Ba5Ga4Te4S7 (Imm2); r2SCAN+rVV10 and r2SCAN; C11: 84.7 GPa; C12: 30.6 GPa; C13: 22.2 GPa; C22: 52.0 GPa; C23: 27.3 GPa; C33: 62.6 GPa
stannite CuZn2GaS4; r2SCAN; C11: 112 GPa; C12: 66.5 GPa; C13: 67.3 GPa; C33: 114 GPa; C44: 51.7 GPa; C66: 52.4 GPa